Calculated properties

Within HISS, trigonal SnInNaF6 (P312) is found to have an elastic stiffness constant C13 of 14.28 GPa, an elastic stiffness constant C33 of 22.77 GPa, an elastic stiffness constant C44 of 7.22 GPa, a Hill-averaged Poisson ratio of 0.345, a speed of sound (longitudinal, polycrystalline) of 2.933 km/s and a speed of sound (shear waves, polycrystal) of 1.425 km/s.
Within PBEsol, orthorhombic Sn2HfGeO8 (Cmmm) is found to have a static dielectric constant ε0 of 18.